PBEsol+U+V gives alpha-V2O5 (element: V) an average Hubbard interaction ⟨U⟩ by the linear-response (LR) method of 6.84 eV, an average intersite interaction V with the ligands from linear-response theory of 1.47 eV and a PBEsol+U+V d-orbital weight at the VBM of 2 %.
PBEsol+U+V predicts that SrFe2O(PO4)2 (Pnma) (element: Fe) has an average Hubbard interaction ⟨U⟩ by the linear-response (LR) method of 6.36 eV, an average intersite interaction V with the ligands from linear-response theory of 1.20 eV and a PBEsol+U+V d-orbital weight at the VBM of 6 %.
PBEsol+U+V predicts that PbMg7Ni16O32 (C2) (element: Ni) has an average Hubbard interaction ⟨U⟩ by the linear-response (LR) method of 9.35 eV, an average intersite interaction V with the ligands from linear-response theory of 1.14 eV and a PBEsol+U+V d-orbital weight at the VBM of 14 %.